Simulation summary

Na3InSiO5 in Pna21, gap: G0W0 by the Bethe-Salpeter equation (on r²SCAN's bands, from G0W0's gap) => calculated first bright exciton energy (based on the G0W0 gap) 4.85 eV
Li<sub>2</sub>BeO<sub>2</sub> in #164, gap: G0W0 by the Bethe-Salpeter equation (on r²SCAN's bands, from G0W0's gap) => calculated first bright exciton energy (based on the G0W0 gap) 7.67 eV